First-principles data

Formula  Case  Functional  Remark  Apparent barrier (transition state vs. separated reactants) [eV]  Activation barrier from the adsorbed state [eV]  ΔE$_{TS}$ = E$_{TS}$(with inhibitor) − E$_{TS}$(without inhibitor), best site on each surface [eV]
OH-terminated amorphous SiO$_{2}$ (4.1 OH nm⁻²)  reaction O-H* + Ru(tmm)(CO)3 → O-Ru(CO)3(tmm·H)* (Ru(tmm)(CO)3 = tricarbonyl(trimethylenemethane)ruthenium) at a full inhibitor layer of (3-aminopropyl)triethoxysilane (bound by APTES + H* → SiC7H18NO2* + C2H6O; 1.4 per nm²), less one molecule per cell,, in-plane cell area 1.45 nm²  ωB97M-V//r²SCAN+rVV10  not checked against measurements; from a constrained structure, not a true saddle; one patch of a glass that a learned potential made; the slab has a lower form  0.78  1.58  0.65